Calculated properties

formula & case & theory & result \\
\hline
subsurface interstitial O under the Al-terminated γ-TiAl(110) surface & indices of the four-atom cell, 1.5 O atoms/nm², most stable site 2.15 to 5 Å deep & rev-vdW-DF2 & max. host atom displacement 0.21 Å; host deformation energy 0.40 eV \\
gaseous aniline & C atom (bonded to H and 2 C; C-C 1.39 Å; the lower in binding energy of 2 such), free gas-phase molecule & RPBE ΔSCF on r²SCAN+rVV10 geometries & C 1s XPS binding energy on the vacuum scale with single-line experimental calibration 289.60 eV; C 1s BE shift from C with 4 bonded H neighbors in CH$_{4}$ vapor -1.24 eV \\